Task: estimate the ωB97M-V//ωB97X-D3(BJ) result for the gas-phase dissociative ionization e⁻ + Fe(CO)4(SMe2) → Fe(CO)4⁺ + Me2S + 2 e⁻ (remark: not checked against measurements; far from the other functionals; the double hybrid and the other functionals disagree; a ground state's spin is unsure).
Answer: thermochemical threshold energy at 0 K 8.01 eV

Q: What does transition-state theory with Eckart tunneling on ωB97M-V//ωB97X-D3(BJ) give for the gas-phase formation of SiHCl2CH3 and AlH(CH3)2 from SiH2Cl2 and Al(CH3)3 via ligand exchange (remark: not checked against measurements)?
A: The log10 of the reaction probability per collision (100 °C, high-pressure limit) is -15.5, the log10 of the reaction probability per collision (200 °C, high-pressure limit) is -13.5, the log10 of the reaction probability per collision (300 °C, high-pressure limit) is -12.1 and the log10 of the reaction probability per collision (400 °C, high-pressure limit) is -11.2.